Crystal & System & Method & Quadrupole coupling eQVzz/h of ¹¹⁵In [MHz] & Net spin on the atom (in its Voronoi cell) [electrons] \\
\hline
monoclinic hafnia & indium-nitrogen pair (In$_{\mathrm{Hf}}$–N$_{\mathrm{O}}$), charge +1, spin 1/2, on the O site with 3 Hf at a mean 2.08 Å, about C1 symmetry, nucleus: In with 6 O at 2.09 to 2.31 Å, part of the defect, 3.1 Å from the atom with the most spin & DD-PBE0 on HSE06 geometries & 186 & 0.000 \\